Crystal & Space group & Method & Result \\
\hline
Sb2Te2SeS & P-1 & r2SCAN & Poisson's ratio (Voigt–Reuss–Hill average) 0.277; polycrystalline longitudinal sound velocity 1.892 km s⁻¹; polycrystalline shear wave velocity 1.051 km s⁻¹; Debye temperature derived from elastic moduli 109.6 K \\
Mn2PbSc2Si & Imma & r2SCAN & Poisson's ratio (Voigt–Reuss–Hill average) 0.237; polycrystalline longitudinal sound velocity 5.021 km s⁻¹; polycrystalline shear wave velocity 2.947 km s⁻¹; Debye temperature derived from elastic moduli 360.7 K \\
Ni5PdTe8 & F-43m & MACE-MPA-0 (machine-learned potential) & Poisson's ratio (Voigt–Reuss–Hill average) 0.346; polycrystalline longitudinal sound velocity 3.816 km s⁻¹; polycrystalline shear wave velocity 1.852 km s⁻¹; Debye temperature derived from elastic moduli 219.2 K \\
AgAs4CuNa10 & P2/m & PBEsol & Poisson's ratio (Voigt–Reuss–Hill average) 0.329; polycrystalline longitudinal sound velocity 3.623 km s⁻¹; polycrystalline shear wave velocity 1.828 km s⁻¹; Debye temperature derived from elastic moduli 214.8 K \\
Sc2FeRuCo4C2 & I4/mmm & r2SCAN & Poisson's ratio (Voigt–Reuss–Hill average) 0.309; polycrystalline longitudinal sound velocity 6.612 km s⁻¹; polycrystalline shear wave velocity 3.475 km s⁻¹; Debye temperature derived from elastic moduli 511.1 K \\
Cd3MgSe4 & P-43m & r2SCAN & Poisson's ratio (Voigt–Reuss–Hill average) 0.361; polycrystalline longitudinal sound velocity 3.815 km s⁻¹; polycrystalline shear wave velocity 1.780 km s⁻¹; Debye temperature derived from elastic moduli 196.1 K \\
Cu2TaTi3 & P4/mmm & HSE06 & Poisson's ratio (Voigt–Reuss–Hill average) 0.360; polycrystalline longitudinal sound velocity 5.010 km s⁻¹; polycrystalline shear wave velocity 2.342 km s⁻¹; Debye temperature derived from elastic moduli 314.1 K \\
HfW4Zr & F-43m & HSE06 & Poisson's ratio (Voigt–Reuss–Hill average) 0.302; polycrystalline longitudinal sound velocity 4.969 km s⁻¹; polycrystalline shear wave velocity 2.644 km s⁻¹; Debye temperature derived from elastic moduli 333.8 K \\
TaW7 & Pm-3 & HSE06 & Poisson's ratio (Voigt–Reuss–Hill average) 0.317 \\
In2SeTi6 & Fm-3m & MACE-MPA-0+D3(BJ) (machine-learned potential) & Poisson's ratio (Voigt–Reuss–Hill average) 0.354; polycrystalline longitudinal sound velocity 5.303 km s⁻¹; polycrystalline shear wave velocity 2.518 km s⁻¹; Debye temperature derived from elastic moduli 322.3 K \\
In3S4 & Fd-3m & r2SCAN & Poisson's ratio (Voigt–Reuss–Hill average) 0.420; polycrystalline longitudinal sound velocity 4.080 km s⁻¹; polycrystalline shear wave velocity 1.512 km s⁻¹; Debye temperature derived from elastic moduli 176.9 K \\
AgBiNi5Pd & Amm2 & r2SCAN & Poisson's ratio (Voigt–Reuss–Hill average) 0.349; polycrystalline longitudinal sound velocity 4.504 km s⁻¹; polycrystalline shear wave velocity 2.168 km s⁻¹; Debye temperature derived from elastic moduli 304.6 K \\